Simulation summary

Task: estimate the vdW-DF3-opt1 result for NbVZrN₃ (space group P3m1) (at the lattice parameters of ZrTiNbN₃).
Answer: electronic density of states near the Fermi level (within about 0.2 eV) 0.618 states/eV per atom